Calculated properties

We ran r2SCAN+rVV10 on Sr6Sb3P (space group P2_1/c) and found that its E(VB) − E(VB−1) is 0.00 eV. We ran r2SCAN+rVV10 on HgInBr (space group P4/nmm) and found that its absorption cross section per particle volume (C_abs/V) for a small sphere immersed in water, 400 to 700 nm is 13 μm²/μm³ and its absorption cross section per particle volume (C_abs/V) for a small sphere immersed in water, 700 to 1350 nm is 7.2 μm²/μm³. We ran r2SCAN+U on hexagonal silver nickelate (space group P6_3/mmc) and found that its imaginary part of the dielectric constant due to interband transitions at 0.5 eV is 35, its imaginary part of the dielectric constant due to interband transitions at 0.75 eV is 6.4, its imaginary part of the dielectric constant due to interband transitions at 1 eV is 2.4, its imaginary part of the dielectric constant due to interband transitions at 1.25 eV is 2.3, its imaginary part of the dielectric constant due to interband transitions at 1.5 eV is 4.5 and its imaginary part of the dielectric constant due to interband transitions at 2 eV is 5.1. We ran r2SCAN meta-GGA on Hf3FeC (space group Cmcm) and found that its mean atomic volume is 16 Å³ per atom.